Calculated properties

* Au1 Cd2 In1 S4 (I4̄2m): LMBJ mean electron effective mass 0.19 electron masses
* Be2 Cd3 Se4 Te1 (Imm2): r2SCAN mean electron effective mass 0.14 electron masses
* Be2 Hg2 Mg1 Te5 (Imm2): PBEsol mean electron effective mass 0.09 electron masses
* Cs2 F4 Hf1 I2 (I4/mmm): r2SCAN (remark: doubtful) mean electron effective mass 2.72 electron masses
* InAlN2 (P-3m1): PBEsol mean electron effective mass 0.18 electron masses
* H2 K1 O3 P1 Se1 (Cm): mBJ mean electron effective mass 0.87 electron masses
* Cs4MgAs2 (R-3m): r2SCAN mean electron effective mass 0.27 electron masses
* Cs1 Mn1 O4 Rb2 (I4̄2m): LDA (remark: doubtful) mean electron effective mass 1.39 electron masses
* Al1 Na1 Se4 Si1 (I4̄): v2-sregTM mean electron effective mass 0.82 electron masses
* Ga2Se3S2 (Cm): rev-vdW-DF2 mean electron effective mass 0.20 electron masses
* ordered Mg₀.₇₅Cd₀.₂₅O (Cmmm): PBEsol mean electron effective mass 0.27 electron masses
* As1 Br1 Te1 (P3m1): vdW-DF-cx mean electron effective mass 0.21 electron masses